First-principles data

compound  space group  functional  elastic stiffness constant C44 [GPa]  elastic stiffness constant C55 [GPa]  elastic stiffness constant C66 [GPa]
Mg5Pd6Sn  Cmmm  DFT (r2SCAN)  62.8  62.6  6.5